Computed values

Ge2 S1 Se1 (Pmn21), +0.8% isotropic strain within the (010) plane | r2SCAN+rVV10 (remark: doubtful) | harmonic mean of the directional hole effective masses: 2.483 m_0
Cl5 La3 O4 Ti1 (Pnma), -3% isotropic strain within the (100) plane | DFT-PBEsol | harmonic mean of the directional hole effective masses: 0.889 m_0 | energy relative to the unstrained structure: 14.84 meV atom⁻¹ | avg. in-plane stress (+ = tension): -4.364 GPa
H8 N2 Pb4 S2 (C2/c) | rVV10 (remark: doubtful) | harmonic mean of the directional hole effective masses: 0.663 m_0
N (P42/mnm) | rev-vdW-DF2 (remark: doubtful) | harmonic mean of the directional hole effective masses: 5.280 m_0
Ga3Al3Sb2PAs3 (Cm), +3% uniaxial strain along [100] | DFT-r2SCAN | harmonic mean of the directional hole effective masses: 0.185 m_0 | energy relative to the unstrained structure: 7.389 meV atom⁻¹ | uniaxial normal stress (compression negative): 3.298 GPa
Mg1 Pb3 S2 Se1 Te1 (P1), at 1.5 GPa | DFT-r2SCAN | harmonic mean of the directional hole effective masses: 0.263 m_0
F4 Rb1 Sb1 (C2) | DFT-r2SCAN (remark: doubtful: two programs disagree under PBEsol) | harmonic mean of the directional hole effective masses: 4.082 m_0 | Poisson's ratio (Voigt–Reuss–Hill average): 0.319
Al1 Mg2 Na1 Te4 (I-42m) | DFT-r2SCAN | harmonic mean of the directional hole effective masses: 0.514 m_0
Al3 As6 B1 Ga2 (Cm), +1.2% isotropic strain within the (010) plane | DFT-r2SCAN | harmonic mean of the directional hole effective masses: 0.189 m_0 | energy relative to the unstrained structure: 3.469 meV atom⁻¹ | avg. in-plane stress (+ = tension): 2.142 GPa
LiAgCrO4 (I-4) | DFT-PBEsol (remark: doubtful) | harmonic mean of the directional hole effective masses: 7.086 m_0
Ba1 La1 O6 Sr1 Ta1 (Cm), uniaxial [001] strain of -3% | DFT-PBEsol (remark: doubtful) | harmonic mean of the directional hole effective masses: 3.532 m_0
Ca1 O7 Si2 Zr1 (C2) | DFT-r2SCAN (remark: doubtful) | harmonic mean of the directional hole effective masses: 2.665 m_0
Bi1 Mn2 Na3 O6 (C2), +1.5% isotropic strain within the (001) plane | DFT-PBEsol (remark: doubtful) | harmonic mean of the directional hole effective masses: 1.771 m_0
F6 Mn1 Ti1 (P-1), ε_biax = -3% in the (010) plane, all other strains zero | DFT-r2SCAN (remark: doubtful) | harmonic mean of the directional hole effective masses: 2.088 m_0
Au2 Ba2 S5 U1 (C2/m) | optB88-vdW+U+SOC | harmonic mean of the directional hole effective masses: 0.645 m_0 | largest local magnetic moment (spin contribution): 1.694 μB | largest magnitude of the atomic orbital moment μL: 2.022 μB
Be1 Mn1 S2 (I-42d), at 3 GPa | DFT-HSE06 (remark: doubtful) | harmonic mean of the directional hole effective masses: 0.766 m_0
Cs2Hg2S3 (C2/m) | DFT-PBEsol | harmonic mean of the directional hole effective masses: 0.468 m_0
Na2 Nb1 O4 Tl1 (I-42m) | mTASK | harmonic mean of the directional hole effective masses: 2.085 m_0
Ag3 C6 Co1 N6 (P-31m) | DFT-r2SCAN (remark: doubtful: two programs disagree under PBEsol) | harmonic mean of the directional hole effective masses: 1.155 m_0
H1 Na1 Se1 (P21/m), +0.75% [001]/[010] shear strain | DFT-PBEsol | harmonic mean of the directional hole effective masses: 0.565 m_0 | energy relative to the unstrained structure: 0.016 meV atom⁻¹ | τ: 0.038 GPa
Cd3 Mg2 S4 Se1 (Imm2), same cell size and shape as Mg2Zn3S4Se | DFT-r2SCAN | harmonic mean of the directional hole effective masses: 0.510 m_0
demicheleite-(I) (BiSI) (Pnma) | rev-vdW-DF2 (remark: doubtful) | harmonic mean of the directional hole effective masses: 0.683 m_0
C4H12Cl2CoN20 (P4nc), at 4 GPa | r2SCAN+rVV10 (remark: doubtful) | harmonic mean of the directional hole effective masses: 1.214 m_0
O3 Se1 (Cmcm), at 4 GPa | r2SCAN+D3(BJ) (remark: doubtful) | harmonic mean of the directional hole effective masses: 2.172 m_0